Calculated properties

crystal  space group  case  functional  remark  result
(010) ordered HgSe0.5Te0.5 surface  Pmn21, no. 31  9.0 Å film  r²SCAN  -  mean NN distance 2.670 angstrom; slab thickness between the outermost nuclei 7.195 angstrom; separation of the closest pair of atoms 2.604 angstrom
BiAg5Sc6  C2/m, no. 12  Nb-on-Sc substitution (Nb_Sc) (next to 6 Ag, 2 Bi and 6 Sc), 1 in 12  r²SCAN  -  density of electronic states g(E) within roughly 0.4 eV on either side of the Fermi level 0.805 states/eV per atom
NiTaHf2  P4/mmm, no. 123  -  HSE06  doubtful: it includes the strain energy of another functional's geometry  formation energy per atom -0.14 eV per atom
(100) Be4B surface  P4/nmm, no. 129  6.7 Å film  HISS  -  vacuum work function 4.75 eV